DFT results

Task: estimate the r2SCAN+rVV10 result for AlS (space group R3m).
Answer: volume per atom 21.8 A^3/atom

Q: What does DFT (r2SCAN) give for tetragonal Ba4Zr3O10 (space group I4/mmm)?
A: The volume per atom is 15.7 A^3/atom.

Q: What does DFT (r2SCAN) give for monoclinic Fe4Al13?
A: The volume per atom is 14.1 A^3/atom.

Task: estimate the DFT (r2SCAN) result for monoclinic Tl3GdI6 (space group C2).
Answer: volume per atom 48.2 A^3/atom